[LDA+U] trigonal barium nickel tantalate [No. 164]: net moment = 0.13 μB per atom
[DFT (r2SCAN)] cubic ordered BaZr0.5Ti0.5O3 [No. 225] (remark: doubtful): hole mass (harmonic mean over directions) = 1.240 m_e
[DFT (PBE)] stannous selenide, atomically thin sheet, in-plane strain: +1.5%, biaxial: ionization potential = 4.79 eV
[MACE-MPA-0 (machine-learned potential)] zirconium(IV) selenide, atomically thin sheet: mean in-plane Young's modulus of the sheet = 60.14 N/m
[PET-OMat-S (machine-learned potential)] orthorhombic intermetallic Fe2IrPtNi4 [No. 25]: energy of formation = -0.10 eV per atom
[DFT (PBE)] ScCoO3 [P4mm], at 3 GPa: net moment = 0.39 μB per atom
[DFT (r2SCAN)] orthorhombic Sr4In2PN [No. 38], +1% axial strain in the [100] direction (remark: doubtful: the average over energy may be far from the value at the Fermi level itself, and can even change the other way): density of states within about 0.2 eV of the Fermi level = 0.464 states/eV per atom
[PBE0@PBE] orthorhombic In2AlAs2Sb [No. 44], -1% axial strain in the [001] direction: theoretical band gap = 1.37 eV